Computed values

With r²SCAN, we obtain for TaNbRu₂ (P4mm, tetragonal) (4 GPa) (remark: doubtful: the average over energy may be far from the value at the Fermi level itself, and can even change the other way) a density of states within about 0.4 eV of the Fermi level of 0.766 states/eV per atom. Calculations on Cs₂ZrF₄Br₂ (P4/mmm, tetragonal) (uniaxial [001] strain of +2%) with GGA-PBEsol yield an energy relative to the unstrained cell of 0.554 meV/atom and a uniaxial stress, positive in tension of 0.303 GPa. Calculations on PtPd₂NiSi₂ (P4̄m2, tetragonal) ((100) biaxial strain, ε = -1.5%) with GGA-PBEsol yield a volume of 14 Å³/atom. With RPBE, we obtain for TaWN₂ (Pmm2, orthorhombic) a density of states within about 0.2 eV of the Fermi level of 0.406 states/eV per atom and a mean Fermi velocity of 4.941 10⁵ m/s.